First-principles data

Q: What does HSE06 hybrid DFT give for Cu2Ni2SnZn3 [R-3m]?
A: The total magnetic moment per atom is 0.00 Bohr magnetons per atom.

Task: estimate the r²SCAN+rVV10 result for Ag12AlCd5GdSe12Sn5Te12 [C2] (remark: the magnetic order is undecided).
Answer: total magnetic moment per atom 0.15 Bohr magnetons per atom

Q: What does r2SCAN meta-GGA give for S7Sc37Si30 [Amm2] (remark: the magnetic order is undecided)?
A: The total magnetic moment per atom is 0.01 Bohr magnetons per atom.

Task: estimate the r²SCAN+rVV10 result for BeWH4CO4 [P6_3mc].
Answer: total magnetic moment per atom 0.00 Bohr magnetons per atom